| compound | space group | functional | unscreened plasma frequency [eV] | Fermi-surface rms average of vF [×10⁵ m/s] | figure of merit ρ0λ [×10⁻¹⁶ Ω m²] | ωp,min [eV] | largest principal plasma frequency [eV] | figure of merit ρλ along the optimal transport axis [×10⁻¹⁶ Ω m²] |
|---|---|---|---|---|---|---|---|---|
| tetragonal La₂Co₃PdAs₄ | P-4m2 | r2SCAN | 2.77 | 3.75 | 26.7 | 2.27 | 3.00 | 22.8 |
| tetragonal Sc₃Ni₂Ag | P4/mmm | r2SCAN | 5.29 | 5.18 | 9.51 | 4.40 | 5.69 | 8.54 |